Within r2SCAN+rVV10, rock salt Al0.67Sc0.33N with P on 4.17% of the anion sites (stress-free, one quasi-random Al32Sc16P2N46 cell) is found to have an average effective coordination number of P of 5.9 and a mean bond length around P of 2.337 Å. WS$_2$ (2H polytype, P63/mmc) containing 5.7×10²⁰ V atoms per cm³ on 3.12% of its W lattice sites (non-SOC calculation, bulk layered phase, ordered array of charge-neutral dopants, undoped lattice constants from r2SCAN+rVV10) was studied in LAK on r2SCAN+rVV10 geometries (remark: the same calculation in HSE06 missed its lab check), where its m$_{opt}$ (pristine host, rigid-band model, equal hole density) equals 0.744 m_e and its rigid-band unscreened plasma energy of the pristine host at equal hole density equals 1.03 eV. Within r2SCAN-D4/SMD//B3LYP-D4, the combined attack of HF and H$_3$O⁺ on a HfF$_3$-OHf(OH)$_3$ cluster representing HfO$_2$ with Hf–O bond rupture in aqueous medium (3 additional explicit water molecules, 1 M preassociated etchant, incoming ligand binds to the metal first) (remark: this method missed its lab check; a structure keeps a stray imaginary mode; includes the metal's uptake of water; the metal may hold too few waters; forms with a further bridge, which can be much lower, were left out) is found to have a Gibbs free energy of the reactant complex relative to the separated reactants at 25 °C of -149.8 kJ/mol. An O atom (bonded to 1 In, 1 Ga and 2 Zn; 2.57 Å from the defect) at an O vacancy holding one H (charge -1; as H on metal; the missing O was bonded to 2 In and 2 Zn; nearest metals In at 1.7 Å, In at 2.0 Å, Zn at 2.3 Å, Zn at 2.9 Å and Ga at 3.6 Å) in In-Ga-Zn oxide (amorphous, 5:1:3 metal atomic ratio) was studied in HSE06 on r2SCAN geometries (remark: such values missed their lab check; a learned potential made the glass; it may ionize in a larger cell; metals trap two of the electrons, and in HSE06 such forms are almost never as stable as charge +1), where its ¹⁷O quadrupole coupling C_Q (eQV_zz/h) equals -1.50 MHz. The recoil ejection of Mo from the surface of initially clean Mo(100) with 1.3 N atoms added per nm² (0 K, 0.79 nm² cell, Mo kicked outward along the normal, 9 Mo-Mo and 1 Mo-N bonds to the surface, 0.60 Å below the topmost atom) was studied in r2SCAN, where its average Mo-Mo bond length to the surface before the kick equals 2.88 Å, its Mo–N bond length to the surface before the recoil equals 2.15 Å, its QTAIM charge of the kicked Mo atom prior to the kick equals 0.21 e, its mean Bader charge ⟨q_Mo⟩ of its bonding partners before the recoil equals 0.07 e and its mean Bader charge ⟨q_N⟩ of its bonding partners before the recoil equals -1.29 e. Within HSE06 on r2SCAN geometries, BP (F-43m) at 3.12% Ge occupancy of the B site (1.3×10²¹ Ge atoms per cm³) (periodic dopants in the neutral charge state, lattice vectors of the r2SCAN-relaxed undoped host, spin-orbit effects omitted) (remark: not checked against measurements) is found to have a change in VBM energy due to doping, with the host atom cores as reference of -0.025 eV, a remaining spectral weight at the top of the valence band of 98 %, a Ge character of the VBM of 2.0 %, an E$_C$(doped) − E$_C$(undoped) with the host cores aligned of -0.147 eV, a spectral weight P$_{Km}$(k) of the conduction band edge state of 97 % and a Ge character of the CBM of 4.8 %. cyclo[CCCHCHCH]* → cyclo[CCCCHCH]* + H* on Si/Ti-terminated Ti$_5$Si$_3$(0001) was studied in optB88-vdW//rev-vdW-DF2 (remark: not checked against measurements; the program warned about an electronic state), where its reaction energy at infinite separation of the adsorbed species equals -0.93 eV. Within rev-vdW-DF2//r2SCAN+rVV10, the removal of one surface atom as AsH3(g) on initially bare GaAs(110), after adsorbing 3.0 H per nm² (1.35 nm² cell) (remark: not checked against measurements; an upper bound) is found to have an energy of removal at the most favourable site found, using surface ligands where any are needed of 1.97 eV. Within PBEsol, Pd_4 on clean Si(100)-p(2×2) with buckled dimers (minimum-energy configuration found, non-reacted with the surface) (remark: the same calculation in r2SCAN+rVV10 missed its lab check; rests on an intact structure that is metastable against reacting with the surface; the flat form isn't level) is found to have a formation energy per atom relative to the bulk metal of -0.22 eV, a binding energy per atom relative to free atoms (positive = bound) of 4.66 eV and a fragmentation energy, N → 2 + 2 atoms, both fragments adsorbed of 0.32 eV. Within r2SCAN+rVV10, a free-standing wurtzite (P6_3mc) AlN(0001) slab with 7 cation layers (2 × 2, OH⁻ and H⁺ adsorbed on the positive and negative faces respectively, 3 of each per cell, 1 La for Al per 33 Å² cell in the middle layers) (remark: not checked against measurements) is found to have a solution energy (taking up rock-salt LaN and giving off wurtzite AlN) of 3.809 eV per La. The nearest metal to an H on metal at an O vacancy holding one H (charge -1; with two electrons trapped on metals) in In-Ga-Zn oxide (amorphous, 3:2:1 metal atomic ratio) was studied in LAK ΔSCF on r2SCAN geometries (remark: not checked against measurements; a learned potential made the glass; without the cell's charged background, about 0.2 eV higher per unit of positive charge; most sites may ionize in a larger cell; some sites include a lasting rearrangement of the glass; most sites are probably less stable than at charge +1), where its lowest shift in In 3d core-electron binding energy (ΔCEBE) among 12 indium sites, measured from the indium mean in the defect-free film equals -0.41 eV, its In 3d BE shift vs. the defect-free film's In mean (highest of 12 sites occupied by In) equals 0.55 eV, its average In 3d BE shift for the 9 sites with 4 O and 1 H nearest neighbors (vs. the In mean in the defect-free film) equals -0.09 eV, its average In 3d BE shift for the 3 sites with 5 O and 1 H nearest neighbors (vs. the In mean in the defect-free film) equals -0.31 eV, its average Zn 2p binding energy shift for 4 sites occupied by Zn, with respect to the Zn average in the defect-free film equals -0.04 eV and its lowest shift in Zn 2p core-electron binding energy (ΔCEBE) among 4 zinc sites, measured from the zinc mean in the defect-free film equals -0.43 eV. Within DD-r2SCAN, a Te-for-O substitution in bixbyite In$_2$O$_3$ (Ia$\bar{3}$) (net magnetization 0 μB (q = +6), 1 μB (q = +5), metastable geometry for q = +6) (remark: it has rearranged away from the named sites; a lower state was found; one charge is never the lowest (negative U); an unsure charge correction; one vibration describes it poorly; from an extrapolated curve; such barriers missed their lab check, and real ones can be far lower) is found to have a classical thermal barrier for electron capture from the 1D configuration-coordinate model, starting charge state +6 of 0.04 eV and a nonradiative electron capture barrier in the Marcus approximation, charge state +6 before capture of 0.00 eV.